Computed values

N on O's site in amorphous In-Ga-Zn oxide (In:Ga:Zn = 1:3:2), mean over sites by r2SCAN meta-GGA (remark: a learned potential made the glass; not checked against measurements, and a related check on crystals missed) => energy of the oxygen vacancy filling reaction with half a molecule of N2 (defect charge 0 unfilled and -1 filled, Fermi level at the conduction band minimum, negative if favoured) 0.01 eV, energy of the oxygen vacancy filling reaction with half a molecule of N2 (defect charge +2 unfilled and -1 filled, Fermi level at the conduction band minimum, negative if favoured) -0.28 eV